Q: What does r2SCAN+rVV10 give for a GaN(110) [F-43m]/Ba3As2O8(01-12) [R-3m] junction?
A: The ideal work of separation (W_sep) is 1.13 J m-2, the shortest film–substrate distance is 1.95 angstrom and the interfacial dipole shift is 2.06 eV.

Q: What does r2SCAN+rVV10 give for a PtAl(110) [P2_13]/Ca2SnO4(101) [Pbam] junction (remark: this method failed a lab check: work of separation)?
A: The ideal work of separation (W_sep) is 1.86 J m-2.

Task: estimate the r2SCAN+rVV10 result for a Rh(100) [Fm-3m]/WO3(001) [P4/nmm] junction (remark: this method failed a lab check: work of separation).
Answer: ideal work of separation (W_sep) 1.06 J m-2

Q: What does r2SCAN+rVV10 give for a Zr(10-11) [P6_3/mmc]/VFeSb(110) [F-43m] junction (remark: this method failed a lab check: work of separation)?
A: The ideal work of separation (W_sep) is 3.78 J m-2.